We ran r²SCAN ΔSCF on r²SCAN+rVV10 geometries on a surface Ru atom (bonded to 9 Ru, and to 2 C of the adsorbate; 0.1 Å above the adsorbate-free surface's top heavy atom) beside intact adsorbed Mo(C6H6)2 on bare Ru(0001) slab (coverage 0.99 × 10¹⁴ cm⁻²) (remark: its lab check passed, but had no case like this; partly dissociated, with a bond stretched by over 18%; at best metastable, as a reacted form is lower) and found that its Ru 3d5/2 core-level binding energy (CLBE, Fermi-level reference, aligned to one measured peak) is 279.71 eV, its Ru 3d5/2 BE shift from the substrate signal is -0.29 eV, its Ru 3d5/2 BE shift from the substrate line (initial-state part only) is -0.28 eV and its final-state (screening) contribution to the Ru 3d5/2 binding energy shift from the substrate line is -0.01 eV.
We ran TASK on r²SCAN+rVV10 geometries on Mn-substituted 2H-MoSe2 (P63/mmc, 4.17% of Mo replaced, N_Mn = 6.7×10²⁰ cm⁻³) (no SOC, bulk layered, periodic neutral dopants at the undoped r2SCAN+rVV10 lattice constants, mm2 site) (remark: not checked against measurements; another form is close in energy, and other methods may prefer it; the valence band edge is ill-defined) and found that its calculated second-lowest majority-spin in-gap impurity band, mean energy above the VBM is 0.73 eV, its calculated E − EV at the bottom of the second-lowest majority-spin in-gap impurity band is 0.59 eV, its calculated E_max of the second-lowest majority-spin gap-state band above the VB edge is 0.85 eV, its filling of the second-lowest majority-spin impurity band in the gap is 0.0 %, its Mn weight of the second-lowest majority-spin in-gap impurity band is 21 % and its fraction of the second-lowest majority-spin in-gap impurity band localized on the neighbors of Mn is 31 %.
We ran DFT-PBEsol on Nb_5 cluster on the clean GaAs(110) surface (lowest-energy geometry found, no chemical reaction with the support) (remark: the same calculation in r2SCAN+rVV10 missed its lab check; an atom lies within the surface; rests on an intact structure that is metastable against reacting with the surface; the program warned about an electronic state) and found that its average binding energy per atom of the supported cluster, free-atom reference (positive = bound) is 6.44 eV.
When SiH3N(C(CH3)(NCH(CH3)2))(CH(CH3)2)* on Co/Si-terminated CoSi2(110) is calculated with r²SCAN+rVV10//rev-vdW-DF2 (remark: the same calculation in rev-vdW-DF2 missed its lab check on binding energies; a lower, chelated state may have been missed; some starts fell apart, so it may be short-lived), the Gibbs adsorption energy within the harmonic approximation at 400 °C and 10 Pa is 1.28 eV.